Calculated properties

Calculations on an ordered monolayer of the phosphonic acid C18H39O3P (R-PO(OH)2 → RPO3H* + ½ H2, R = octadecyl) on unmodified nickel (111) (coverage 3.85 molecules nm⁻², 1 per surface cell) with rev-vdW-DF2 (remark: this kind of calculation missed its lab check; such tilts were far too large) yield a tilt of the tails from the surface normal of 47 degrees. Calculations on an ordered monolayer of the thiol C7H8S (R-SH → RS* + ½ H2, R = benzyl) on bare Rh(111) (3.22 molecules per nm², 1 per cell) with rev-vdW-DF2 (remark: this kind of calculation missed its lab check; such tilts were far too large) yield a tilt of the tails from the surface normal of 54 degrees. Calculations on an ordered monolayer of the silanetriol C10H7F17O3Si (O-H* + R-Si(OH)3 → O-Si(OH)2R* + H2O, R = 1H,1H,2H,2H-perfluorodecyl) on hydroxylated monoclinic ZrO2(-111), with 4.5 bridging OH per nm² (2.25 molecules per nm², 1 per cell) with rev-vdW-DF2 (remark: this kind of calculation missed its lab check; such tilts were far too large; the silanes aren't cross-linked; protons moved, so the layer isn't quite the equation's product; includes a rearrangement of the surface) yield a tilt of the tails from the surface normal of 54 degrees. Calculations on an ordered monolayer of the phosphonic acid C10H6F17O3P (R-PO(OH)2 → RPO3H* + ½ H2, R = 1H,1H,2H,2H-perfluorodecyl) on unmodified ruthenium (0001) (coverage 2.27 molecules nm⁻², 1 per surface cell) with rev-vdW-DF2 (remark: this kind of calculation missed its lab check; such tilts were far too large) yield a tilt of the tails from the surface normal of 54 degrees. With rev-vdW-DF2, we obtain for an ordered monolayer of the carboxylic acid C5H10O2 (R-COOH → RCOO* + ½ H2, R = butyl) on bare TiC(100) (5.36 molecules per nm², 1 per cell) (remark: this kind of calculation missed its lab check; such tilts were far too large) a tilt of the tails from the surface normal of 30 degrees. With rev-vdW-DF2, we obtain for an ordered monolayer of the amine C6H7N (R-NH2 → RNH2*, R = phenyl) on bare β-Ga2O3(010) (1.46 molecules per nm², 1 per cell) (remark: this kind of calculation missed its lab check; such tilts were far too large) a tilt of the tails from the surface normal of 55 degrees.